First-principles data

ThBeB (space group P-6m2) by isotropic Eliashberg theory in PBEsol → superconducting temperature by isotropic Eliashberg theory 6.7 K